First-principles data

[TASK] interstitial O near the interface of amorphous Al2O3 on amorphous InGaZn4O7, 0.1 Å into the amorphous Al2O3 from interface 1, bonded to 2 O at charge +2, bonded to 2 Al + 3 Zn at charge -2 (remark: one site in one model; a metastable level in HSE06; the glass itself may hold the carrier; includes a wider rearrangement of the stack; the defect moves or rebonds away from this site; not converged with the cell's size; the same calculation in HSE06 missed its lab check): ε(-1/-2) − E_VBM, a-InGaZn₄O₇ = 0.53 eV
[HSE06 hybrid DFT] In on Hf's site near the interface of amorphous HfO2 on amorphous InGaZn4O7, 2.0 Å into the amorphous HfO2 from interface 2, at a site bonded to 8 O (remark: one site in one model; the glass itself may hold the carrier; includes a wider rearrangement of the stack; involves a charge at which the stack's own anions bond to each other; not converged with the cell's size; this method missed its lab check): ε(+1/0) − E_VBM, a-InGaZn₄O₇ = 0.95 eV, E_CBM(a-InGaZn₄O₇) − ε(+1/0) = 1.52 eV, ε(+1/0) − E_VBM, a-HfO₂ = 0.91 eV, E_CBM(a-HfO₂) − ε(+1/0) = 4.64 eV